ordered Sc₀.₆In₀.₄N (space group C2/m, monoclinic)
functional: PET-OMAD-S (machine-learned potential)
lowest zone-centre optic mode frequency (negative when imaginary): 130.4 1/cm

ordered W₀.₅Mo₀.₅S₂, two-dimensional crystal, +1.5% uniaxial strain in its plane, at right angles to a shortest lattice vector
functional: Stillinger-Weber (force field)
lowest zone-centre optic mode frequency (negative when imaginary): 140.4 1/cm